Computed values

Within r2SCAN+rVV10, C11H16O3 in C222_1, #20 is found to have a second-order elastic constant C11 of 27.0 GPa, a second-order elastic constant C12 of 9.0 GPa, a second-order elastic constant C13 of 6.0 GPa, a second-order elastic constant C22 of 23.9 GPa, a second-order elastic constant C23 of 9.5 GPa and a second-order elastic constant C33 of 26.5 GPa.
PtS2 in P63mc was studied in r2SCAN+rVV10, where its second-order elastic constant C11 equals 189 GPa, its second-order elastic constant C12 equals 64.8 GPa, its second-order elastic constant C13 equals 22.0 GPa, its second-order elastic constant C33 equals 33.1 GPa and its second-order elastic constant C44 equals 14.9 GPa.
Mg3Pd2Ga9 in Immm was studied in r²SCAN, where its second-order elastic constant C44 equals 25.6 GPa, its second-order elastic constant C55 equals 27.2 GPa and its second-order elastic constant C66 equals 36.6 GPa.
Within r²SCAN, B4CaCo4 in P4_2/n, #86 is found to have a second-order elastic constant C11 of 336 GPa, a second-order elastic constant C12 of 138 GPa, a second-order elastic constant C13 of 104 GPa, a second-order elastic constant C33 of 518 GPa, a second-order elastic constant C44 of 120 GPa and a second-order elastic constant C66 of 143 GPa.
Ge7La3Ni2 in Cmmm, #65 was studied in r²SCAN, where its second-order elastic constant C11 equals 169 GPa, its second-order elastic constant C12 equals 48.8 GPa, its second-order elastic constant C13 equals 57.0 GPa, its second-order elastic constant C22 equals 174 GPa, its second-order elastic constant C23 equals 50.4 GPa and its second-order elastic constant C33 equals 158 GPa.
Within r²SCAN, Ag2CoSc8 in C2/m, #12 is found to have a second-order elastic constant C44 of 42.1 GPa, a second-order elastic constant C55 of 21.5 GPa, a second-order elastic constant C66 of 42.1 GPa, a second-order elastic constant C15 of -3.1 GPa, a second-order elastic constant C25 of 3.2 GPa and a second-order elastic constant C35 of 0.6 GPa.
Cs2F6V in Immm, #71 was studied in r2SCAN+U, where its second-order elastic constant C44 equals 7.1 GPa, its second-order elastic constant C55 equals 6.8 GPa and its second-order elastic constant C66 equals 1.6 GPa.
Within r²SCAN, α-B8Bi2O15 is found to have a second-order elastic constant C46 of -6.1 GPa.
Within r²SCAN, La3NiSn7 in Amm2, #38 is found to have a second-order elastic constant C44 of 34.6 GPa, a second-order elastic constant C55 of 31.0 GPa and a second-order elastic constant C66 of 49.4 GPa.
As6Hf4Ru7 in Im-3m, #229 was studied in r²SCAN, where its second-order elastic constant C11 equals 333 GPa, its second-order elastic constant C12 equals 152 GPa and its second-order elastic constant C44 equals 92.0 GPa.
Ba7Cl2F12 in P-6 was studied in r²SCAN, where its second-order elastic constant C11 equals 93.5 GPa, its second-order elastic constant C12 equals 45.5 GPa, its second-order elastic constant C13 equals 39.4 GPa, its second-order elastic constant C33 equals 89.4 GPa and its second-order elastic constant C44 equals 24.7 GPa.
Within r2SCAN+rVV10, H6I2MgN2 in C2/m, #12 is found to have a second-order elastic constant C46 of 1.9 GPa.
Within r²SCAN, AlCoRuY2 in Imm2, #44 is found to have a second-order elastic constant C44 of 25.0 GPa, a second-order elastic constant C55 of 44.9 GPa and a second-order elastic constant C66 of 42.2 GPa.
Within r²SCAN, InMg2Zn in P4/mmm, #123 is found to have a second-order elastic constant C11 of 68.3 GPa, a second-order elastic constant C12 of 31.9 GPa, a second-order elastic constant C13 of 50.7 GPa, a second-order elastic constant C33 of 51.4 GPa, a second-order elastic constant C44 of 15.8 GPa and a second-order elastic constant C66 of 35.8 GPa.
C18H12CuIN6S2 in P-1 was studied in r2SCAN+rVV10, where its second-order elastic constant C44 equals 11.8 GPa, its second-order elastic constant C55 equals 6.4 GPa, its second-order elastic constant C66 equals 3.0 GPa, its second-order elastic constant C14 equals -2.0 GPa, its second-order elastic constant C15 equals -2.2 GPa and its second-order elastic constant C16 equals 2.2 GPa.
Within r²SCAN, In6LaSr in P4/mmm, #123 is found to have a second-order elastic constant C11 of 74.2 GPa, a second-order elastic constant C12 of 31.2 GPa, a second-order elastic constant C13 of 29.8 GPa, a second-order elastic constant C33 of 75.8 GPa, a second-order elastic constant C44 of 30.3 GPa and a second-order elastic constant C66 of 29.4 GPa.